crystal, case, functional, dipole moment (0.45 Å apart) [D], dipole moment (0.5 Å apart) [D], dipole moment (0.6 Å apart) [D], dipole moment (0.7 Å apart) [D], dipole moment (0.8 Å apart) [D], dipole moment (0.9 Å apart) [D]
neutral Na atom interacting with a neutral Co atom in vacuum, "μ < 0 if Co is δ−, lowest-energy electronic solution found", scalar-relativistic r²SCAN, 1.20, 0.45, -0.76, -1.64, -2.39, -2.85